Calculated properties

| Formula | Space group | Case | Theory | Remark | Result |
|---|---|---|---|---|---|
| B2 HfCo (110) | - | 11.1 Å thick film | DFT (PBEsol) | doubtful | density of states within about 0.2 eV of the Fermi level 0.771 states/eV per atom; largest spin moment on one atom 0.000 μB |
| L12 NbZn3 | Pm-3m | - | DFT (r2SCAN) | - | density of states within about 0.2 eV of the Fermi level 0.337 states/eV per atom; mean Fermi velocity 5.612 10⁵ m/s |
| Ge2SiC (100) | Pmn2_1, No. 31 | 6.2 Å thick film | DFT (LDA) | - | density of states within about 0.2 eV of the Fermi level 0.212 states/eV per atom |
| MnP-type NiSi | Pnma, No. 62 | - | revPBE | - | density of states within about 0.2 eV of the Fermi level 0.257 states/eV per atom |